First-principles data

Within optB88-vdW on rev-vdW-DF2 geometries, an ordered monolayer of the phosphonic acid C11H25O4P (R-PO(OH)2 → RPO3H* + H*, R = 11-hydroxyundecyl, H* on a surface anion) on clean anatase TiO2(101) surface (5.17 molecules per nm², 2 per cell) (remark: this kind of calculation missed its lab check; such changes were mostly too negative; protons moved, so the layer isn't quite the equation's product) is found to have a WF shift vs. uncoated substrate (flat-band vacuum-level step) of -0.80 eV.

Within HSE06 ΔSCF on r²SCAN+rVV10 geometries, a surface O atom (bonded to H and Si, and to Ga of the adsorbate; 0.1 Å above the adsorbate-free surface's top heavy atom) beside intact adsorbed Ga(NMe2)3 on low-cristobalite SiO2 (101) facet terminated by single silanols at 4.9/nm² (coverage 0.61 per nm²) (remark: its lab check passed, but had no case like this; at best metastable, as a reacted form is lower) is found to have an O 1s core ionization energy (relative to the vacuum level of the surface with no adsorbate, calibrated using one experimental peak) of 539.25 eV and an O 1s binding energy shift relative to the substrate peak of 1.30 eV.

Within DFT-r2SCAN, WSi2 [I4/mmm, No. 139] (C11b structure, in biaxial tension in (001), equal strains in the plane, free along its normal) (remark: past the first instability in r2SCAN) is found to have a frequency of the softest non-translational phonon mode in a small supercell under 14% biaxial strain (negative values denote imaginary modes) of -2.37 THz.

Within rev-vdW-DF2, the H-transfer step from adsorbed CNH2 to the Ir(111) surface, CNH2* → CNH* + H* (remark: this method missed its lab check) is found to have a forward barrier Ea,fwd, referenced to the adsorbed reactant of 1.38 eV.

Within harmonic transition-state theory on rev-vdW-DF2, the H-transfer step from adsorbed SiHCl2 to the Mo(321) surface, SiHCl2* → SiCl2* + H* (remark: this method missed its lab check on barriers; a reactant or product has no intact minimum; further bonds break past the saddle) is found to have a log10(kf/s⁻¹) at 200 °C of 12.5, a log10(kf/s⁻¹) at 300 °C of 12.6 and a log10(kf/s⁻¹) at 400 °C of 12.7.

Within r²SCAN+rVV10//rev-vdW-DF2, SiH3F(ads) → SiH3(ads) + F(ads) on CoSi(100) with mixed Co/Si termination (remark: the same calculation in rev-vdW-DF2 missed its lab check; the saddle has no imaginary mode on a rigid slab; it probably has a faster way to split; the slab's lower magnetic state isn't used) is found to have a forward barrier Ea,fwd, referenced to the adsorbed reactant of 0.26 eV and a transition-state energy relative to the gas-phase reactant of -1.11 eV.

Within r²SCAN+rVV10 on rescaled rev-vdW-DF2 geometries, substitutional As at the Si site 4.2 Å below the Si-terminated (011) surface of MnP-type RhSi (axes b < a < c) (remark: the same calculation in rev-vdW-DF2 missed its lab check on pure metals) is found to have a ΔE for host + AsH3(g) → host with As in place of one Si + 3/2 H2(g) + Si(s) of 0.08 eV.

Within scalar-relativistic r²SCAN, the Ge + Y system (two neutral atoms in free space) (lowest electronic state found, head-on collision, by centre-of-mass energy) (remark: not checked against measurements) is found to have a minimum approach distance at an energy of 1 eV of 1.926 Å, a minimum approach distance at an energy of 3 eV of 1.825 Å, a minimum approach distance at an energy of 10 eV of 1.624 Å, a minimum approach distance at an energy of 30 eV of 1.382 Å, a minimum approach distance at an energy of 100 eV of 1.095 Å and a minimum approach distance at an energy of 300 eV of 0.840 Å.